* CuKC2 (#131): DFT (PBEsol) formation energy 0.4 eV per atom
* Ge2HfZrO6 (Pc), 2 + 2 superlattice: SevenNet-l3i5 (machine-learned potential) formation energy -2.4 eV per atom
* B19 AuTi martensite: DFT (r2SCAN) (remark: doubtful) formation energy -0.5 eV per atom
* Al2CrMnV4 (#115), (1+1) SL: DFT (LDA) (remark: doubtful: it includes the strain energy of another functional's geometry) formation energy -0.2 eV per atom
* Mg2YSiGe (Cmmm), 1 + 1 superlattice: hybrid DFT (HSE06) (remark: doubtful: it includes the strain energy of another functional's geometry) formation energy -0.4 eV per atom
* NaLiTi2S4 (P21/m), 2 + 2 superlattice: BLYP (remark: doubtful: it includes the strain energy of another functional's geometry) formation energy -1.5 eV per atom
* MgCaSrPAs (#36): DFT (r2SCAN) (remark: doubtful: it includes the strain energy of another functional's geometry) formation energy -1.3 eV per atom
* WZrSe4 (#8): r2SCAN+rVV10 (remark: doubtful: it includes the strain energy of another functional's geometry) formation energy -0.9 eV per atom
* MnIr5 (Cmmm): DFT (r2SCAN) (remark: doubtful: it includes the strain energy of another functional's geometry) formation energy -0.1 eV per atom
* AgPO2 (#6): DFT (LDA) formation energy -1.3 eV per atom
* Fe2CoPt2Ni (P4mm): DFT (PBEsol) formation energy -0.1 eV per atom
* SrNa2SeS (#156), (3+3) SL: PET-OMat-S (machine-learned potential) formation energy -1.5 eV per atom